Calculated properties

gas-phase ligand exchange between SiH$_2$I$_2$ and In(CH$_3$)$_3$ to form SiHI$_2$CH$_3$ and InH(CH$_3$)$_2$ was studied in ωB97X-D3(BJ), where its d(Si-H) for the reacting bond of reactant 1 equals 1.48 Å, its MBO of the reacting Si–H bond in reactant 1 equals 0.94, its Hirshfeld partial charge on the Si atom of the first reactant equals 0.24 e, its length of the reacting In–C bond in the second reactant equals 2.15 Å, its Mayer bond order in reactant 2 of the In–C bond involved in the reaction equals 1.03 and its q$_{Hirshfeld}$(In) in reactant 2 equals 0.60 e.
heavily Cd-doped 4H-SiC (P6_3mc) with 2.78% substitution on the Si sublattice (1.3×10²¹ cm⁻³) (neutral dopant in a periodic supercell, hexagonal site with 4 C neighbors, undoped r2SCAN lattice parameters, 3m site symmetry, without SOC) was studied in r²SCAN (remark: not checked against measurements; another form is close in energy, and other methods may prefer it; the valence band edge is ill-defined), where its calculated average energy of the next-to-lowest minority-spin dopant-induced band in the gap, from the valence band edge equals 0.58 eV, its calculated minimum of the second-lowest minority-spin dopant-induced band in the gap relative to the valence band maximum equals 0.45 eV, its calculated second-lowest minority-spin in-gap impurity band, top above E$_{VBM}$ equals 1.02 eV, its fractional occupancy of the second-lowest impurity band in the band gap, minority spin equals 4 %, its fraction on Cd of the second-lowest minority-spin impurity band in the band gap equals 19 % and its fraction of the second-lowest minority-spin in-gap impurity band localized on the neighbors of Cd equals 39 %.
Within HISS, a Zr–Al defect pair (Zr$_\text{Si}$–Al$_\text{Si}$) in low quartz (SiO$_2$) (overall spin moment 1 μB when the defect charge is 0, 0 μB when it is -1) (remark: the pair isn't bound at some charges; such barriers missed their lab check, and real ones can be far lower) is found to have a nonradiative hole capture barrier in the Marcus approximation, charge state -1 before capture of 0.07 eV.
Within r2SCAN-D4//ωB97X-D3(BJ), the reactant complex of the gas-phase ligand exchange WH2Cp2 + Al(C2H5)3 → WH(C2H5)Cp2 + AlH(C2H5)2 (singlet) (remark: not checked against measurements) is found to have a H(298 K) − ΣH(free reactants, 298 K) of -75.2 kJ/mol.
F on O's site next to Nb on Zr's site in monoclinic ZrO2 (P21/c) (charge +1, spin 1/2, on the O site with 3 Zr at a mean 2.09 Å, about C1 symmetry, nucleus: Zr with 7 O at 2.05 to 2.26 Å, 3.4 Å from the atom with the most spin) was studied in DD-PBE0 on HSE06 geometries, where its Voronoi spin population of the atom equals 0.003 electrons.
Within RPBE//rev-vdW-DF2, SiHI$_2$ adsorbed on Ni-terminated δ-Ni$_2$Si(100) (axes b < a < c) precovered with 5.7 Cl per nm² (supercell area of 1.05 nm²) (remark: the same calculation in rev-vdW-DF2 missed its lab check on clean surfaces) is found to have a formation energy E$_f$ with respect to gaseous HI, SiH$_4$ and H$_2$ of -1.65 eV.
Within HSE, a Mn–As defect pair (Mn$_\text{Ga}$–As$_\text{N}$) in wurtzite GaN (P6$_3$mc) (charge 0, spin 2, about C3v symmetry, nucleus: Ga with 4 N at 1.94 to 2.01 Å, 4.55 Å from the atom with the most spin) is found to have a ⁶⁹Ga quadrupole coupling constant of 14.1 MHz, a η of 0.00, a Voronoi spin population of the atom of 0.002 electrons, a PAW-sphere s spin population of the atom of 0.001 electrons and a PAW-sphere p spin population of the atom of 0.001 electrons.
A Te–Bi defect pair (Te$_\text{Si}$–Bi$_\text{Si}$) in Si-I (overall spin moment 0 μB when the defect charge is +1, 1 μB when it is 0) was studied in HSE (remark: it has rearranged away from the named sites; depends on the cell's size; such energies were too low in their lab check), where its photon energy of vertical emission on electron capture at charge +1, if radiative equals 0.05 eV, its E$_{opt}$ (vertical), electron photoionization to the conduction band from charge 0 equals 0.12 eV, its vertical emission energy for radiative capture of a hole by the defect in charge state 0 equals 1.02 eV and its vertical excitation energy from the VBM to the defect level, initial charge state +1 equals 1.09 eV.
NH$_3$* + O* → NH$_2$* + OH* on Rh(100) was studied in optB88-vdW//rev-vdW-DF2 (remark: not checked against measurements), where its Δ$_r$E for separately adsorbed species equals -0.20 eV.
Within r²SCAN, an Y–Be defect pair (Y$_\text{Al}$–Be$_\text{Al}$) in wurtzite AlN (energetically preferred configuration in each charge state) (remark: its two charges lie on unlike sites or axes; not checked against measurements) is found to have a (0/-) thermodynamic transition level above the valence band edge of 0.70 eV, a rate of change with pressure of E$_T$ − E$_V$ for the (0/-1) level of 10 meV/GPa and a pressure dependence of the (0/-1) level depth below E$_C$, d(E$_C$ − E$_T$)/dP of 32 meV/GPa.
A C atom (bonded to H, N and C; one of 2 alike) of intact adsorbed pyridine on (1$\bar{1}$02) face of alpha-phase Al$_2$O$_3$, hydroxylated to 4.1 terminally bound and 4.1 bridge-bonded OH per nm² (at a coverage of 0.82/nm²) was studied in PBEsol ΔSCF on r2SCAN+rVV10 geometries (remark: not checked against measurements), where its core-level C 1s binding-energy shift relative to C bonded to H, N and C in gaseous pyridine equals -0.72 eV.
Substitutional Rh on the Si site (Rh$_\text{Si}$) in TiSi$_2$ (Cmcm) (energetically preferred site among the inequivalent ones) was studied in r²SCAN (remark: not checked against measurements), where its solution energy of Rh relative to bulk Rh and bulk Si equals -0.82 eV.
Within r²SCAN, an In atom (bonded to 5 O; to 6 O without the defect; 3.54 Å from the defect) at an O vacancy (charge 0; the missing O was bonded to 2 Ga; nearest metals Ga at 1.6 Å, Ga at 1.7 Å, Ga at 2.6 Å, In at 3.3 Å and In at 3.5 Å) in amorphous indium-gallium oxide (1:2 In:Ga) (remark: such values missed their lab check, which had only other elements; a learned potential made the glass) is found to have a quadrupole coupling constant C_Q of ¹¹⁵In of 287 MHz and a quadrupole asymmetry parameter η of 0.22.
Within HSE06 on r2SCAN+rVV10 geometries, a bilayer of MoSiGeN4 (N-Ge-N-Mo-N-Si-N from the bottom) on WSi2N4 in AbBcBbA CbBaBbC stacking (stacking listed bottom to top, anions in uppercase, layers strained to a common in-plane lattice constant) (remark: not checked against measurements) is found to have a valence band maximum at the Γ point with respect to the top-surface vacuum level of -4.894 eV, a layer 1 character of the valence-band maximum (bottom layer = 1) of 99 %, a layer 2 character of the valence-band maximum (bottom layer = 1) of 1 %, a CBM at K vs. vacuum (top surface) of -3.635 eV, a fraction of the CBM state localized on layer 1 from the bottom of 0.00 % and a fraction of the CBM state localized on layer 2 from the bottom of 100 %.
the reaction Co(EtCp)2* → Co(cyclo[C(CHCH3)CHCHCHCH])(EtCp)* + H* on Co/Si-terminated CoSi2(110) was studied in rev-vdW-DF2, where its C–H distance in the transition state, breaking bond equals 1.57 Å, its absolute value of the transition-state imaginary frequency, frozen slab equals 827 cm^-1, its net Bader charge of the adsorbate at the transition state equals 0.18 e and its ZPE correction to the forward barrier equals -0.15 eV.
Within r²SCAN, substitutional Ni on the Ga site at the Ga-core 90° Shockley partial in GaP (F$\bar{4}$3m) (Burgers vector 1/6⟨112⟩, line along ⟨110⟩, glide plane (111), core structure: glide set, with the double-period reconstruction, one defect per 15.4 Å of line) is found to have a distance between nickel and its closest atom in the bulk, charge -1 of 2.27 Å, a Löwdin charge of Ni in the bulk, charge state -1 of 0.83 e and a Hirshfeld μ(Ni), bulk site, charge state -1 of 1.23 μ_B.
Within r²SCAN, a Zn atom (neighbours O at 1.91, 1.93, 2.07 and 2.11 Å; nearest metal Zn at 2.88 Å; 6.22 Å from the defect) at an O vacancy holding one H (charge 0; as H on metal; the missing O was bonded to 1 In, 1 Ga and 2 Zn; nearest metals Ga at 1.9 Å, Zn at 2.0 Å, Zn at 2.3 Å, In at 2.8 Å and Ga at 3.6 Å) in a-In–Ga–Zn–O with cation ratio In:Ga:Zn = 1:3:6 (remark: a learned potential made the glass; it may ionize in a larger cell; this form is never the stable one in HSE06) is found to have an integrated s spin density within the atom's PAW sphere of 0.007 electrons, an atomic p spin population (PAW sphere) of 0.007 electrons and a spin-up minus spin-down d occupation in the atom's PAW sphere of 0.003 electrons.
Within HSE, substitutional Ru on the Si site (Ru$_\text{Si}$) in HfSiO$_4$ (I4$_1$/amd) (remark: a further charge may be stable) is found to have a most positive stable charge state of 2 e and a q$_{min}$ (lowest stable charge state) of -4 e.
Ir on Hf's site in monoclinic HfO2 (P21/c) (charge 0, spin 1/2, about C1 symmetry, nucleus: O with 1 Ir at 1.97 Å and 2 Hf at 2.07 to 2.09 Å, 1.97 Å from the atom with the most spin) was studied in HSE, where its smallest-magnitude principal value of the ¹⁷O hyperfine tensor equals 1.24 MHz, its ¹⁷O principal hyperfine coupling constant (middle by magnitude) equals 4.37 MHz, its principal component of A(¹⁷O) with the largest absolute value equals -12.7 MHz and its A$_{iso}$^core(¹⁷O) equals 2.14 MHz.
Substitutional Cr on the Ge site (Cr$_\text{Ge}$) in ordered GeSe$_{0.75}$S$_{0.25}$ (P$\bar{1}$) (ordered alloy, Wyckoff position 2i with 1 S and 2 Se neighbors at an average distance of 2.53 Å) was studied in HSE, where its nearest-neighbour Cr–S distance, charge state 0 equals 2.43 Å, its Cr off-site displacement, q = 0 equals 0.65 Å, its nearest-neighbour Cr–S distance, charge state -1 equals 2.53 Å and its Cr off-site displacement, q = -1 equals 0.72 Å.
the third transition state in the aqueous cleavage of the Si-Ge bond of Si(OH)2-Ge on an edge of a ten-atom cage cut from silicon and capped with H, as on a (100) face, with Si elsewhere (a cluster model of SiGe) by water (3 further explicit waters, in pure water, associative path; at this point: 2 H transfers) was studied in ωB97M-V/SMD//B3LYP-D4, where its IAO net charge q(Si) of the central atom equals 1.59 e and its IAO atomic charge on the departing Ge atom equals -0.40 e.
The reaction AsH* → As* + H* (decomposition of an adsorbed fragment; the group's H moves to a surface Ge atom that is bonded to its site) bridging neighbouring atoms of two dimers in one row (Ge and Ge) on Si(001)-2×1 topped by a layer of Ge and otherwise clean (cell area 2.36 nm²) was studied in r2SCAN+rVV10, where its product bond length r(H–Ge) for the newly formed bond equals 1.54 Å.
Within r2SCAN with half a core hole, an O atom (neighbours Zn at 1.89 Å (which has 4 O), Zn at 1.92 Å (4 O), Zn at 1.95 Å (4 O), Zn at 2.39 Å (5 O)) in amorphous indium-zinc oxide (1:5 In:Zn) (pristine structure from quench run 2, 1 eV line broadening, absolute energy scale set by the measured peak of ZnO) (remark: not checked against measurements; a learned potential made the glass) is found to have a maximum cross-section σ$_{max}$ of the 1st of 2 O K-edge absorption peaks of 0.75 Mb and a peak absorption cross section at the oxygen K edge (2nd peak out of 2) of 1.26 Mb.
An In atom (bonded to 5 O at 2.04 to 2.12 Å) in amorphous In-Ga-Zn oxide (In:Ga:Zn = 2:1:2) (defect-free, quenched sample 6) was studied in HSE06 on r2SCAN geometries (remark: such values missed their lab check, which had only other elements; a learned potential made the glass), where its quadrupole coupling constant C_Q of ¹¹⁵In equals 243 MHz.
An O atom (bonded to 1 In, 1 Ga and 1 Zn at 1.85 to 2.27 Å) in a-In–Ga–Zn–O with cation ratio In:Ga:Zn = 1:2:1 (melt-quench model no. 6, without defects) was studied in HSE06 on r2SCAN geometries (remark: such values missed their lab check; a learned potential made the glass), where its C_Q(¹⁷O) equals 5.54 MHz.
The removal of one surface atom as SiBr4(g) on Br-substituted β-Si$_3$N$_4$(0001) (rearranged, initially clean, 1.3 N replaced per nm², 3 Br per replaced N) (1.50 nm² supercell) was studied in r2SCAN+rVV10 (remark: not checked against measurements; a rebuilt layer, which a real surface needn't reach; an upper bound), where its E$_{rem}$, lowest value among the sites found, any ligands sourced from the surface equals 9.87 eV.
A Ga atom (neighbours O at 1.80, 1.82 and 1.86 Å; nearest metal Ga at 2.59 Å; 2.47 Å from the defect) at an O vacancy holding one H (charge 0; as H on metal; the missing O was bonded to 3 Ga; nearest metals Ga at 1.8 Å, Ga at 1.9 Å, Ga at 2.5 Å, Ga at 3.0 Å and Zn at 3.0 Å) in amorphous gallium-zinc oxide (5:1 Ga:Zn) was studied in LAK on r2SCAN geometries (remark: not checked against measurements; a learned potential made the glass; the isotropic part lacks core polarization; this form is never the stable one in HSE06), where its a$_{iso}$ for ⁶⁹Ga equals 373 MHz, its ⁶⁹Ga principal hyperfine coupling (smallest in magnitude) equals 319 MHz, its intermediate-magnitude principal value of the ⁶⁹Ga hyperfine tensor equals 324 MHz and its ⁶⁹Ga hyperfine principal value (largest in magnitude) equals 476 MHz.
Within B3LYP-D4/C-PCM, the third transition state in the aqueous cleavage of the Si-O bond of SiF3-OTi(OH)3 (a cluster model of a silicate of Ti) by HF2⁻ (3 further explicit waters, etchant at 1 mol/L, associative path; at this point: 3 H transfers) is found to have a length of the Si–O bond to the leaving group of 1.791 Å and a modulus of the imaginary frequency ω$_i$ of 578 cm^-1.
An ordered alloy with nitrogen at a site fraction x = 1/8 on the phosphorus sublattice of InP (F$\bar{4}$3m) (F$\bar{4}$3m In$_8$P$_7$N cell, zero net charge, [111] tensile loading, transverse and shear stresses relaxed) was studied in r²SCAN, where its smallest indium–nitrogen separation at maximum stress between atoms that were neighbours at zero strain equals 2.27 Å, its maximum In–N bond length at peak stress (bonds as defined in the unstrained crystal) equals 2.59 Å, its smallest indium–phosphorus separation at maximum stress between atoms that were neighbours at zero strain equals 2.54 Å and its maximum In–P bond length at peak stress (bonds as defined in the unstrained crystal) equals 2.79 Å.
Within ωB97M-V/SMD//B3LYP-D4, the aqueous cleavage of the Ge-Si bond of Ge(SiH3)3-SiH3 (a cluster model of SiGe) by water (helped by H3PO4) (3 further explicit waters, etchant at 1 mol/L, direct path with no adduct) (remark: this method missed its lab check; ωB97M-V's barriers for Ge and SiGe are far above those from measured etch rates) is found to have a ΔG‡ at 25 °C (maximum rise in G from the reactants or any prior minimum) of 199.2 kJ/mol, a common logarithm of the transition-state theory (TST) rate per bond per second in 1 molar etchant at 25 °C of -22.1 and a base-10 logarithm of the second-order rate constant per bond in L/(mol·s) from the Eyring equation at 25 °C and infinite dilution of -22.1.
Within r2SCAN + Landauer transport, the Mg-doped (11$\bar{2}$1)[1$\bar{1}$00] symmetric tilt grain boundary in hcp Ru (substituted for Ru, areal solute concentration 4.77 atoms/nm²) (remark: this method missed its lab check on pure metals' clean boundaries; the solute changed the boundary's structure; may not be converged) is found to have an added area-specific resistance vs. the undoped boundary of 0.262 fΩ m², an area-specific resistance of 0.658 fΩ m², an average reflection probability R of 50.9 % and a Landauer G/A of 0.7727 ×10¹⁵ S/m².
Within rev-vdW-DF2, CCHCHO(a) → CHCHC(a) + O(a) on the Pt(111) facet (remark: not checked against measurements) is found to have a Δ$_r$E for separately adsorbed species of 0.84 eV.